{"formula": "an O vacancy in amorphous In-Zn oxide (In:Zn = 1:5)", "case": "mean over samples, Fermi level at the conduction band minimum, against ½O2", "xc": "DD-PBE0", "remark": "a learned potential made the glass; not checked against measurements", "formation plus migration energy for long-range diffusion, from the lowest-energy site, charge state +2 [eV]": 3.80}
{"formula": "the gas-phase dissociative electron attachment e⁻ + SiHFI → SiHI + F⁻", "xc": "B2GP-PLYP-D3(BJ)//ωB97X-D3(BJ)", "remark": "not checked against measurements", "thermochemical onset at 0 K [eV]": 1.72}
{"formula": "gaseous CCl3Br", "case": "name: bromotrichloromethane", "xc": "PBE0-D3(BJ)//ωB97X-D3(BJ)", "remark": "not checked against measurements", "adiabatic IP (cation fragments into a weakly bound complex) [eV]": 10.00, "EA_adiab [eV]": 1.54, "vertical detachment energy of the anion [eV]": 2.90}
{"formula": "initially bare amorphous HfO₂ slab with 10.0 O/nm² removed and 2 F added in place of each", "case": "reaction O(surface) + F2(g) → 2 F(surface) + 1/2 O2(g), 1.20 nm² cell", "xc": "HSE06//r²SCAN+rVV10", "remark": "not checked against measurements; a rebuilt layer, which a real surface needn't reach; one patch of a glass that a learned potential made; the slab may be too thin", "avg. reaction energy, zero to current coverage [eV]": -4.75}
{"formula": "amorphous Ga2O3", "case": "H atom (of a hydroxyl; nearest O at 0.969 and 2.17 Å; its O has Ga at 1.90 Å (which has 5 O), Ga at 2.01 Å (6 O)) at interstitial H (charge +1; as a hydroxyl; nearest metals Ga at 2.3 Å, Ga at 2.6 Å, Ga at 2.7 Å, Ga at 2.8 Å and Ga at 2.9 Å)", "xc": "HSE06 on r²SCAN geometries", "remark": "such values missed their lab check, which had only other elements; a learned potential made the glass; includes a lasting rearrangement of the glass", "²H C_Q [MHz]": 0.285, "η_Q": 0.05}
{"formula": "Ta₃B₄", "sg": "Immm", "case": "r2SCAN structure, axes a < b < c", "xc": "r²SCAN + SOC", "ballistic conductance per unit area across the (111) plane [×10¹⁵ S/m²]": 0.682}
{"formula": "reactant-complex minimum on the gas-phase potential energy surface for the addition MoO₂Cl₂ + H₂O → MoO(OH)₂Cl₂", "case": "singlet", "xc": "PBE0-D3(BJ)//ωB97X-D3(BJ)", "remark": "not checked against measurements", "enthalpy change from the free reactants at 298 K [kJ/mol]": -30.9}
{"formula": "scission of surface-bound CH₃CO into surface-bound CH₃ and CO on W(110)", "xc": "harmonic transition-state theory on optB88-vdW//rev-vdW-DF2", "remark": "the same calculation in rev-vdW-DF2 missed its lab check on barriers", "lg(k_fwd/s⁻¹) at 200 °C": -2.0, "lg(k_fwd/s⁻¹) at 300 °C": 0.7, "lg(k_fwd/s⁻¹) at 400 °C": 2.7, "log10 of the reverse rate constant in s⁻¹ at 300 °C, per site at unit coverages": 0.9}
{"formula": "HZO (HfZrO₄)", "sg": "Pc", "case": "pair made of the oxygen vacancy and an aluminum substitutional on zirconium (V(O)–Al(Zr)), polar orthorhombic phase, Hf and Zr in alternate (001) planes, charge +1, on the O site with 2 Zr at 2.04 to 2.16 Å and 1 Hf at 2.13 Å, atom: Hf with 6 O at 2.01 to 2.15 Å, 2.3 Å from the defect", "xc": "r²SCAN ΔSCF", "remark": "such values missed their lab check, which had only other elements; the frozen core may make Hf's shifts 10 to 20% too large", "binding-energy shift of the Hf 4f photoemission peak from its position in the defect-free material [eV]": 0.25, "initial-state contribution to the Hf 4f core-level shift relative to the perfect crystal [eV]": 0.24, "ΔE_B(Hf 4f) due to final-state effects (vs. the pristine host) [eV]": 0.01}
{"formula": "H-terminated Si(100)-(2×1), one H per dimer atom", "case": "etch step (*Si)2(*SiH)SiH + H2(g) → (*Si)(*SiH)SiH2 + *SiH (H2 breaking the Si-Si back bond), 1.18 nm² cell", "xc": "rev-vdW-DF2//r²SCAN+rVV10", "remark": "not checked against measurements", "ΔE_ads before reaction (negative if bound) [eV]": -0.05, "reaction energy with the separated reactants as the zero of energy [eV]": 0.59}
{"formula": "4H-silicon carbide", "case": "pair made of a phosphorus substitutional on carbon and an oxygen substitutional on carbon (P(C)–O(C)), 4H polytype, charge +1, C1 symmetry, atom: the defect's O, with 2 Si as neighbours", "xc": "PBEsol at r²SCAN's lattice", "ω_E (stiffest axis, all other atoms clamped) [cm⁻¹]": 745}
{"formula": "zinc telluride (ZnTe)", "sg": "F4̄3m", "case": "iodine replacing tellurium at the intrinsic stacking fault on the (111) plane, charge +1", "xc": "PBEsol on r²SCAN geometries", "remark": "not checked against measurements", "dopant segregation energy at the site closest to the fault plane, taken from the side of the polar fault with the lower dopant energy, negative values meaning segregation is favored [eV]": -0.014}
{"formula": "Co(0001) with one atom added on the surface", "case": "reaction Co(tfac)* + Htfac(g) → Co(tfac)2* + 0.5 H2(g) (tfac = trifluoroacetylacetonate) at the added Co atom (originally bonded to 3 Co), 1.31 nm² cell", "xc": "RPBE//r²SCAN+rVV10", "remark": "not checked against measurements; crowded by its periodic images", "reaction energy of the ligand uptake step [eV]": 0.42}
{"formula": "CH₃NCH₂* → CH₃NCH* + H* on Al/Co-terminated CoAl(110)", "xc": "harmonic transition-state theory on optB88-vdW//rev-vdW-DF2", "remark": "the same calculation in rev-vdW-DF2 missed its lab check on barriers", "log10 of the reverse rate constant in s⁻¹ at 300 °C, per site at unit coverages": 7.1, "log10 γ at 300 °C, γ = reaction probability per gas-surface collision": 0.0}
{"formula": "β-silicon nitride", "sg": "P6₃/m", "case": "strontium substitutional on silicon (Sr(Si)), in the growth that favours it most, with chemical potentials relative to the elements of -2.23 eV for Sr and -1.6 eV for Si", "xc": "r²SCAN with HSE06 band edges + a polaron self-interaction correction", "remark": "not converged with the cell's size; not checked against measurements", "defect formation energy of the -1 charge state for E_F at the valence band edge [eV]": 8.35}
{"formula": "clean GaAs(001)-c(4×4)α", "case": "reaction SiH4(g) → SiH3* + H* (dissociative adsorption; SiH3 goes to the As atom and H to the Ga atom) at the two atoms of one dimer (bare Ga and bare As), the dimer is the middle one of its block, 1.28 nm² cell", "xc": "r²SCAN+rVV10", "d(Si–As) at the TS (bond formed) [Å]": 2.68, "d(H–Ga) at the TS (bond formed) [Å]": 1.70, "R(Si-H) in the transition-state geometry, bond broken [Å]": 1.78, "lower bound on the magnitude of the imaginary frequency at the transition state [cm⁻¹]": 346}
{"formula": "gaseous C7H4N (SMILES N#Cc1cc[c]cc1)", "xc": "ωB97M-V//ωB97X-D3(BJ)", "remark": "not checked against measurements", "IP_ad [eV]": 8.73}
{"formula": "the reaction TiBr4(g) + 7/6 Al(CH3)3(g) → TiAl(s) + 1/6 AlBr3(g) + 7/2 CH3Br(g)", "xc": "ωB97M(2) with measured sublimation enthalpies and rev-vdW-DF2's formation energy of the solid", "remark": "the same calculation in ωB97M-V missed its lab check", "enthalpy of reaction at 298 K [eV]": 3.80}
{"formula": "amorphous-phase InGaZnO₄", "case": "In atom (bonded to 5 O and 1 H; to 5 O without the defect; 1.87 Å from the defect) at an O vacancy holding one H (charge -1; as H on metal; the missing O was bonded to 3 In; nearest metals In at 1.9 Å, In at 2.0 Å, In at 2.2 Å, Zn at 3.0 Å and In at 3.1 Å)", "xc": "LAK on r²SCAN geometries", "remark": "such values missed their lab check, which had only other elements; a learned potential made the glass; it may ionize in a larger cell; metals trap two of the electrons, and in HSE06 such forms are almost never as stable as charge +1", "¹¹⁵In NMR quadrupolar coupling parameter C_Q [MHz]": -245}
{"formula": "Cl_S in free-standing monolayer 2H-MoS₂", "xc": "DFT-HSE06", "remark": "a further charge may be stable", "charge state with the lowest formation energy at midgap E_F [e]": 1, "highest stable charge state [e]": 1, "most negative thermodynamically stable charge [e]": 0.00}
{"formula": "seventh transition state in the aqueous cleavage of the Si-N bond of Si(NH2)3-N(CH3)SiH3 (a cluster model of SiCN) by water (helped by H3PO4)", "case": "3 further explicit waters, etchant at 1 mol/L, associative path; at this point: H transfer", "xc": "ωB97M-V/SMD//B3LYP-D4", "Wiberg bond index of the Si–N bond to the leaving group": 0.78, "IAO atomic charge at the Si centre [e]": 1.75, "intrinsic atomic orbital (IAO) charge of the departing nitrogen [e]": -1.02}
{"formula": "amorphous In-Ga oxide (In:Ga = 3:1)", "case": "O atom (neighbours Ga at 1.91 Å (which has 5 O), In at 2.09 Å (5 O), In at 2.35 Å (6 O), In at 2.40 Å (6 O); 2.88 Å from the defect) at an O vacancy (charge +2; the missing O was bonded to 2 In and 1 Ga; nearest metals In at 2.1 Å, Ga at 2.4 Å, In at 2.8 Å, In at 3.1 Å and In at 3.5 Å), 1 eV broadening, energy scale calibrated to ZnO's measured peak", "xc": "r²SCAN with half a core hole", "remark": "such values missed their lab check; a learned potential made the glass; includes a lasting rearrangement of the glass", "O K-edge onset energy (σ = 0.25 Mb) [eV]": 531.53, "O K-edge XAS centroid (528–548 eV) [eV]": 538.53, "E_peak (O K-edge XAS, peak 1 of 4) [eV]": 535.5, "energy position of oxygen K-edge XANES peak 2 of 4 [eV]": 538.6, "energy of the 3rd of 4 absorption maxima at the oxygen K edge [eV]": 541.8, "O K-edge NEXAFS peak position (4th of 4) [eV]": 544.4}
{"formula": "non-polar Pbcn phase of HfO₂ with 3.12% of the cations replaced by Sc and 3.12% by Nb", "case": "stress-free, one quasi-random Hf30ScNbO64 cell", "xc": "DFT-r2SCAN", "remark": "not checked against measurements", "energy relative to the polar orthorhombic Pca2_1 phase [meV per formula unit]": 15.6}
{"formula": "one adsorbed Ir atom at an A-type step (square microfacet) of Ir(111) with an alternating Ir–Mn step edge", "xc": "transition-state theory on r²SCAN+rVV10 with PBEsol's prefactor", "remark": "this method missed its lab check on barriers; the adatom is metastable, as it's lower once it enters or rearranges the surface; the added element's arrangement is assumed", "rate constant k(25 °C) per path for terrace hops [s⁻¹]": 540000, "rate constant k(100 °C) per path for terrace hops [s⁻¹]": 1.2e+07, "rate constant k(250 °C) per path for terrace hops [s⁻¹]": 4.2e+08, "rate constant k(400 °C) per path for terrace hops [s⁻¹]": 3e+09}